{"formula": "diamond cubic Si", "sg": "Fd-3m", "case": "Zn on Si's site next to interstitial Fe, charge -1, spin 3/2, about C3v symmetry, nucleus: Si with 4 Si at 2.34 to 2.37 Å, 4.44 Å from the atom with the most spin, mean of 6 alike", "xc": "hybrid DFT (HSE06)", "Voronoi atomic spin population ρ [electrons]": 0.006, "s contribution to the site's PAW-sphere spin magnetisation [electrons]": 0.001, "l = 1 component of the spin population in the atom's PAW sphere [electrons]": 0.001}